According to HSE06 on r2SCAN geometries, an H atom (neighbours Zn at 1.65 Å (which has 3 O), In at 1.95 Å (5 O); nearest O at 2.47 and 2.47 Å) at interstitial H (charge -1; as H on metal; nearest metals Zn at 1.7 Å, In at 2.0 Å, Ga at 2.4 Å, Zn at 3.0 Å and Ga at 3.1 Å) in InGaZnO4 (amorphous, quench rate = 3 K/ps) (remark: such values missed their lab check, which had only other elements; a learned potential made the glass; usually not the lowest form at this charge) has a ²H quadrupole coupling constant C_Q of 0.065 MHz and an EFG asymmetry parameter η of 0.34.